DFT results

Calculations on interstitial Au in wurtzite GaN (space group P63mc) (charge +2, spin 1/2, about Cs symmetry, nucleus: Ga with 4 N at 1.90 to 2.01 Å and 1 Ga at 2.73 Å, 5.69 Å from the atom with the most spin) with r2SCAN on HSE06 geometries (remark: the sign means little, as η is near 1) yield a ⁶⁹Ga quadrupole coupling constant of -30.5 MHz.

Calculations on Ga on Sn's site next to Nb on Sn's site in rutile SnO2 (space group P42/mnm) (charge +1, spin 1/2, about Cs symmetry, nucleus: Ga with 5 O at 1.91 to 2.17 Å, part of the defect, 2.17 Å from the atom with the most spin) with DD-PBE0 on HSE06 geometries yield a ⁶⁹Ga quadrupole coupling constant of 27.6 MHz and a ∫(ρ↑ − ρ↓) dV over the atom's Voronoi cell of -0.007 electrons.

With DD-PBE0 on HSE06 geometries, we obtain for a vanadium-on-gallium substitution in beta-Ga2O3 (space group C2/m, no. 12) (charge +1, spin 1/2, on the Ga site with 6 O at a mean 2.00 Å, about Cs symmetry, nucleus: Ga with 6 O at 1.92 to 2.15 Å, 3.15 Å from the atom with the most spin, mean of 2 alike) a ⁶⁹Ga quadrupole coupling constant of 12.5 MHz and a ∫(ρ↑ − ρ↓) dV over the atom's Voronoi cell of 0.000 electrons.

Calculations on an oxygen–gallium defect pair (O(i)–Ga(Al)) in corundum (Al2O3) (charge +1, spin 1/2, about C1 symmetry, nucleus: Ga with 5 O at 1.82 to 2.07 Å, part of the defect, 2.5 Å from the atom with the most spin) with PBEsol on HSE06 geometries yield a ⁶⁹Ga quadrupole coupling constant of 22.2 MHz and a ∫(ρ↑ − ρ↓) dV over the atom's Voronoi cell of -0.001 electrons.

With r2SCAN on HSE06 geometries, we obtain for a potassium–gallium defect pair (K(i)–Ga(Si)) in alpha-quartz SiO2 (charge +1, spin 1/2, about C1 symmetry, nucleus: Ga with 4 O at 1.75 to 1.93 Å, part of the defect, 1.93 Å from the atom with the most spin) (remark: HSE06, which gave the structure, may spread the hole too far) a ⁶⁹Ga quadrupole coupling constant of 49.1 MHz and a ∫(ρ↑ − ρ↓) dV over the atom's Voronoi cell of -0.011 electrons.

Calculations on Ga on Al's site next to interstitial N in wurtzite AlN (space group P63mc) (charge +2, spin 1/2, about C1 symmetry, nucleus: Ga with 3 N at 1.86 to 1.87 Å, part of the defect, 2.44 Å from the atom with the most spin) with DD-PBE0 on HSE06 geometries yield a ⁶⁹Ga quadrupole coupling constant of 108 MHz and a ∫(ρ↑ − ρ↓) dV over the atom's Voronoi cell of -0.001 electrons.